Computed values

H at an interstitial site in amorphous In-Ga oxide (In:Ga = 2:1 at. ratio) (180-atom supercell, sample 3) was studied in r2SCAN + transition-state theory (remark: a learned potential made the glass; not checked against measurements), where its D(H⁺)/D(D⁺) at 100 °C equals 2.7, its D(H⁺)/D(D⁺) at 200 °C equals 2.1 and its D(H⁺)/D(D⁺) at 300 °C equals 1.8.